r2SCAN run on Ta3PtN (space group Cmcm) finished: average interband ε₂ between 800 and 2500 nm = 46
r2SCAN run on delafossite AgScO2 (space group R-3m) finished: average volume per atom = 13.8 Å^3/atom
r2SCAN+rVV10 run on C15H14FNO2 (space group P-1) finished: NN H–O separation = 1.00 Å, NN H–N separation = 1.04 Å, NN C–H separation = 1.08 Å, NN C–O separation = 1.28 Å, NN C–F separation = 1.35 Å, C–C nearest-neighbor distance = 1.37 Å
r2SCAN run on Y2PdZn (space group P4/mmm) finished: mean Bader charge on yttrium atoms = 1.56 e, mean Bader charge on palladium atoms = -1.78 e, mean Bader charge on zinc atoms = -1.35 e
r2SCAN run on CsCuH2 (space group R-3m) finished: V_zz at the Cs nucleus = 15.3 ×10²¹ V/m², EFG asymmetry (Cs) = 0.45, magnitude of e²qQ/h at the Cs site = 1.27 MHz, highest Cs NQR frequency = 0.266 MHz, V_zz at the Cu nucleus = 4.43 ×10²¹ V/m², EFG asymmetry (Cu) = 0.31
r2SCAN+rVV10 run on C9H6AuClN3PS3 (space group P-1) finished: electron effective mass m_n* (density of states) = 7.3 mₑ, effective density of states for electrons at T = 300 K = 5e+20 per cm³, energy separation to the next conduction band = 0.00 eV, m_h = 21 mₑ, m*_DOS,h = 13 mₑ, hole effective density of states (Nv) at 300 K = 1.2e+21 per cm³
r2SCAN run on YIrSi3 (space group I4mm) finished: ρλ along the worst axis = 21.3 ×10⁻¹⁶ Ω m²
r2SCAN run on IrPtGe2 (space group Pmc21) finished: bulk modulus B = 178 GPa
r2SCAN+U run on Ba2UNpO6 (space group P-1) finished: effective mass of electrons = 1.80 mₑ
r2SCAN+rVV10 run on LaTh3Bi4 (space group Cmmm) finished: per-atom electron population of the occupied La(5d) states = 2.1, per-atom electron population of the occupied La(4f) states = 0.2, centre of gravity of the occupied La 4f states with respect to the Fermi energy = -1.70 eV, per-atom electron population of the occupied Th(6d) states = 2.7, per-atom electron population of the occupied Th(5f) states = 0.5, centre of gravity of the occupied Th 5f states with respect to the Fermi energy = -1.66 eV
r2SCAN run on MoPt6In (space group P4/mmm) finished: NN Mo–Pt separation = 2.75 Å, Pt–Pt nearest-neighbor distance = 2.75 Å, NN Pt–In separation = 2.81 Å
r2SCAN run on Ba2Au4AlGe3 (space group P-4m2) finished: ρλ along the worst axis = 24.6 ×10⁻¹⁶ Ω m²